DFT results

Zn2SSe in P-4m2, no. 115, +0.8% biaxial strain in the (001) plane / DD-RSH-CAM / theoretical lowest direct bandgap 3.413 eV
SbNO in Cc / DFT-HSE06 / theoretical lowest direct bandgap 3.051 eV
indium phosphate (InPO4) in I41/amd, no. 141, on the lattice of LuPO4 / DFT-r2SCAN / theoretical lowest direct bandgap 3.531 eV
strontium pyrotantalate (Sr2Ta2O7) in C2/m, no. 12 / DFT-HSE06 / theoretical lowest direct bandgap 6.299 eV; vs expt.: Sr2Ta2O7 (Cmcm): band gap = 4.6 eV (powder)
SnZnKRb in P21/m, no. 11, +2.4% biaxial strain in the (001) plane / DD-r2SCANH (remark: doubtful: the k-points may have missed a band edge, or a crossing of bands) / theoretical lowest direct bandgap 1.214 eV
C2HgN2S2 in C2/m, no. 12, at 1 GPa / HSE06+D3 / theoretical lowest direct bandgap 3.545 eV
Al4NAs2Sb in I-4 / BEEF-vdW / theoretical lowest direct bandgap 0.297 eV
tetragonal barium tungstate / HLE17 / theoretical lowest direct bandgap 4.908 eV
Al4Ga3P7 in I-4m2, no. 119 / mTASK / theoretical lowest direct bandgap 2.757 eV
KCsBr2 in R-3m, no. 166, at 1 GPa / HSE12 / theoretical lowest direct bandgap 5.948 eV
PbRaSe2 in R-3m, no. 166 / WC / theoretical lowest direct bandgap 1.441 eV
Zn4SSe2Te in Pmm2, +2.4% shear strain between [100] and [010] / DD-PBE0 / theoretical lowest direct bandgap 2.006 eV